Simulation summary

According to transition-state theory on rev-vdW-DF2//r2SCAN+rVV10, the reaction Ru(EtCp)(dmpd) → Ru(EtCp)* + dmpd* (Ru(EtCp)(dmpd) = (2,4-dimethylpentadienyl)(ethylcyclopentadienyl)ruthenium) at a full inhibitor layer of pyridine (bound by pyridine → C5H4N* + ½ H2; 4.5 per nm²) on bare TiN(100) (1.78 nm² cell, gas at 10 Pa) (remark: not checked against measurements; from a constrained structure, not a true saddle; its electronic state is in doubt; with estimated vibrations) has a log10 of the surface reaction rate constant relative to the adsorbed state, k in s⁻¹, T = 250 °C of -74.7.
At the transition-state theory on rev-vdW-DF2//r2SCAN+rVV10 level, the reaction [CHO2]* + Hf(NMe2)4 → NMe2* + [CHO2]Hf(NMe2)3* (Hf(NMe2)4 = tetrakis(dimethylamido)hafnium) at a full inhibitor layer of HCOOH (bound by HCOOH → CHO2* + ½ H2; 6.7 per nm²) on clean (111) facet of Cu (1.48 nm² cell, gas at 10 Pa) (remark: not checked against measurements; from a constrained structure, not a true saddle; with estimated vibrations) shows a log10 of the surface reaction rate constant relative to the adsorbed state, k in s⁻¹, T = 250 °C of 1.8.
At the transition-state theory on HSE06-D3(BJ)//r2SCAN+rVV10 level, the reaction PhPO3H2 → C6H6O3P* + H* (by O-H scission, opening one of the surface's Si-O bonds; PhPO3H2 = phenylphosphonic acid) on OH-terminated amorphous SiO2 (4.1 OH nm⁻²) (1.45 nm² cell, gas at 10 Pa) (remark: r2SCAN+rVV10 missed its lab check on sticking probabilities; one patch of a glass that a learned potential made; the slab has a lower form; with estimated vibrations) shows a log10 of the surface reaction rate constant relative to the adsorbed state, k in s⁻¹, T = 250 °C of -0.5.
At the transition-state theory on rev-vdW-DF2//r2SCAN+rVV10 level, the reaction [C4H9S]* + Mo(MeCp)(CO)2(NO) → [C4H9S]Mo(MeCp)(CO)(NO)* + CO (Mo(MeCp)(CO)2(NO) = dicarbonyl(methylcyclopentadienyl)(nitrosyl)molybdenum) at a full inhibitor layer of butanethiol (bound by BuSH → C4H9S* + ½ H2; 5.9 per nm²) on bare Mo(110) (1.54 nm² cell, gas at 10 Pa) (remark: not checked against measurements; from a constrained structure, not a true saddle; with estimated vibrations) shows a log10 of the surface reaction rate constant relative to the adsorbed state, k in s⁻¹, T = 250 °C of -43.1.
According to transition-state theory on rev-vdW-DF2//r2SCAN+rVV10, the reaction N-H* + Ru(tmm)(CO)3 → N-Ru(CO)3(tmm·H)* (Ru(tmm)(CO)3 = tricarbonyl(trimethylenemethane)ruthenium) at a full inhibitor layer of acetic acid (bound by AcOH + NH2* → C2H3O2* + NH3; 4.3 per nm²), less one molecule per cell, on amorphous Si3N4 surface with 4.3 NH2 nm⁻² and 4.3 NH nm⁻² (1.16 nm² cell, gas at 10 Pa) (remark: not checked against measurements; from a constrained structure, not a true saddle; its edge-sharing tetrahedra may be unusually reactive; one patch of a glass that a learned potential made; the slab has a lower form; the true top may be higher; with estimated vibrations) has a log10 of the surface reaction rate constant relative to the adsorbed state, k in s⁻¹, T = 250 °C of -0.9.
According to transition-state theory on rev-vdW-DF2//r2SCAN+rVV10, the reaction Hf(NEtMe)4 → C12H31HfN4* + H* (by C-H scission; Hf(NEtMe)4 = tetrakis(ethylmethylamido)hafnium) at a full inhibitor layer of butylphosphonic acid (bound by BuPO3H2 → PC4H10O3* + ½ H2; 5.4 per nm²), less one molecule per cell, on bare W(110) (1.48 nm² cell, gas at 10 Pa) (remark: not checked against measurements; a higher saddle may lie on the way; an unconfirmed saddle; the reference layer relaxed to a lower form; with estimated vibrations) has a log10 of the surface reaction rate constant relative to the adsorbed state, k in s⁻¹, T = 250 °C of -16.8.
At the transition-state theory on HSE06-D3(BJ)//r2SCAN+rVV10 level, the reaction [CH3O3S]* + MoCl5 → Cl* + [CH3O3S]MoCl4 at a full inhibitor layer of methanesulfonic acid (bound by MeSO3H + OH* → CH3SO3* + H2O; 3.6 per nm²), less one molecule per cell, on OH-terminated amorphous Al2O3 (7.2 OH nm⁻²) (1.11 nm² cell, gas at 10 Pa) (remark: not checked against measurements; from a constrained structure, not a true saddle; one patch of a glass that a learned potential made; the slab has a lower form; with estimated vibrations) shows a log10 of the surface reaction rate constant relative to the adsorbed state, k in s⁻¹, T = 400 °C of 5.9.
According to transition-state theory on ωB97M-V//r2SCAN+rVV10, the reaction Zr(NMe2)4 → Zr(NMe2)3* + NMe2* (Zr(NMe2)4 = tetrakis(dimethylamido)zirconium) at a full inhibitor layer of acetic acid (bound by AcOH + OH* → C2H3O2* + H2O; 4.5 per nm²), less one molecule per cell, on hydroxylated monoclinic ZrO2 (-111) surface with a bridging OH density of 4.5 nm⁻² (1.33 nm² cell, gas at 10 Pa) (remark: not checked against measurements; from a constrained structure, not a true saddle; with estimated vibrations) has a log10 of the surface reaction rate constant relative to the adsorbed state, k in s⁻¹, T = 250 °C of 2.9.